First-principles data

r²SCAN+rVV10 gives a 3-atom Ti cluster on bare Si(100), with buckled dimers (p(2×2)) (remark: this method missed its lab check; reactions weren't searched for, so a lower one may exist) an energy of the surface-bond-breaking configuration relative to the lowest-energy intact configuration of -0.95 eV. r2SCAN predicts that an In atom (bonded to 5 O; 3.06 Å from the defect) at interstitial H (charge +1; as a hydroxyl; nearest metals Ga at 2.3 Å, Ga at 2.6 Å, In at 2.8 Å, In at 3.1 Å and In at 3.1 Å) in melt-quenched amorphous InGaZnO₄ (quench rate 3 K/ps) (remark: such values missed their lab check, which had only other elements; a learned potential made the glass; the sign means little, as η is near 1) has a C_Q(¹¹⁵In) of 196 MHz and a quadrupolar asymmetry parameter η_Q of 0.94. PBEsol + defect scattering theory predicts that Cu on Si's site in ZrSi2 [Cmcm] (the 4c Si site whose nearest neighbor is Si at 2.60 Å) (remark: not checked against measurements) has an average residual resistivity per at.% over crystal directions, dilute limit of 19.1 μΩ cm per at.%. rev-vdW-DF2 predicts that acac adsorbed on Mo(321) (acac: acetylacetonate) has a total net Bader charge summed over the adsorbate atoms of -1.69 e, a work function shift on adsorption at 1 adsorbate per 1.11 nm² of -0.25 eV and a highest adsorbate normal-mode frequency (harmonic approximation) of 3028 cm-1. r²SCAN+rVV10 gives a vacuum-separated ZrO₂ (001) slab containing 6 cation planes and constructed from the non-centrosymmetric orthorhombic structure (space group Pca2_1) (polar axis c, with 1 × (F⁻ added on the positive face and H⁺ added on the negative face) per 27 Å² cell) (remark: not checked against measurements; rough, as the bare film leaves this phase) a HF uptake energy of the bare film, normalised to the number of charge pairs placed on its faces (negative if favourable) of -1.890 eV. ωB97M-V//ωB97X-D3(BJ) predicts that the gas-phase electron-impact dissociative ionization AsO₂Br + e⁻ → Br⁺ + AsO₂ + 2e⁻ (remark: not checked against measurements) has an E_th (thermochemical, 0 K) of 13.69 eV. r²SCAN on r²SCAN+rVV10 geometries predicts that reacted butanal (turned into C5H11O (with CH3 from the slab, on Si)) on α-cristobalite SiO2(101) with 2.4 OSiMe3 and 2.4 OH per nm² (coverage 0.61 per nm²) (remark: one of several forms of this termination; other products may be lower) has an adsorbate-induced VL shift vs. the surface before adsorption of 0.06 eV. r2SCAN gives N trapped at a vacancy of Al in Al3Sc [Pm-3m] (N next to 3 Al and 2 Sc) (remark: rough, from a coarse k-mesh) a relaxation volume of 4.0 Å3. TASK gives H_i point defect near the interface of a-Al₂O₃ on a-In₃GaZn₂O₈ (0.2 Å into the amorphous Al2O3 from interface 2, bonded to 1 O at charge +1, bonded to 1 Ga at charge -1) (remark: one site in one model; one charge is only metastable; the H stays a proton, with its electrons on the stack's own atoms; the same calculation in HSE06 missed its lab check) a +1/0 trap level above the valence band edge of amorphous In₃GaZn₂O₈ of 4.44 eV. optB88-vdW//r²SCAN+rVV10 predicts that the reaction HfCp(NMe2)3 → C11H22HfN3* + H* (by C-H scission; HfCp(NMe2)3 = (cyclopentadienyl)tris(dimethylamido)hafnium) at a full inhibitor layer of butanethiol (bound by BuSH → C4H9S* + ½ H2; 6.1 per nm²), less one molecule per cell, on clean (111) surface of copper (1.48 nm² cell) (remark: not checked against measurements; a surface atom is drawn up, over an unknown barrier; an unconfirmed saddle) has an E_TS relative to the separated reactants of 1.48 eV, an energy barrier with respect to the adsorbed state of 2.48 eV and a ΔE_TS, inhibited minus uninhibited surface, each at its best site of 2.01 eV. r²SCAN+rVV10//rev-vdW-DF2 gives the reaction Ru(cymene)(tmm)* → Ru(cymene)* + tmm* on Ru(0001) (cymene: p-cymene, tmm: trimethylenemethane) (remark: the same calculation in rev-vdW-DF2 missed its lab check; the path may rise further; only an estimate, as no saddle converged) a reaction barrier measured from the adsorbed reactant of 1.36 eV and a TS energy vs. gas-phase reactant of -0.92 eV. r²SCAN + T-matrix and Boltzmann transport predicts that Nb(Mg) in rocksalt MgO (neutral, 3 unpaired electrons, 1e20 defects/cm³) (remark: this method missed its lab check; leaves out scattering by the defect's spin or reorientation) has a κ_lat at 300 K with boundary scattering (L = 20 nm) of 16.4 W/m-K, a κ_lat at 300 K with boundary scattering (L = 100 nm) of 24.7 W/m-K and a κ_lat at 300 K with boundary scattering (L = 1000 nm) of 32.3 W/m-K.